First-principles data

In$_4$GaTe$_3$Se$_2$ (Cm, No. 8), V$_{Te}^{0}$ (site 2 of 3), 30-atom supercell / vdW-DF-cx / density of states within about 0.4 eV of the Fermi level: 0.351 states/eV per atom
ScRh$_6$As$_4$ (P$\bar{6}$m2, No. 187), V$_{Rh}^{0}$ (4-fold site), 33-atom supercell / DFT-HSE06 / density of states within about 0.4 eV of the Fermi level: 0.377 states/eV per atom